First-principles data

We ran PBE on MoHfC (P3m1, #156) and found that its elastic constant C13 is 121.9 GPa, its elastic constant C33 is 383.7 GPa, its elastic constant C44 is 41.03 GPa, its Poisson's ratio (Hill average) is 0.371, its longitudinal speed of sound in a polycrystal is 5.093 km/s and its transverse speed of sound in a polycrystal is 2.308 km/s. When YScInN3 (I4mm) is calculated with PBE, the elastic constant C13 is 113.9 GPa, the elastic constant C33 is 231.4 GPa, the elastic constant C44 is 110.7 GPa, the Poisson's ratio (Hill average) is 0.243, the longitudinal speed of sound in a polycrystal is 6.948 km/s and the transverse speed of sound in a polycrystal is 4.047 km/s.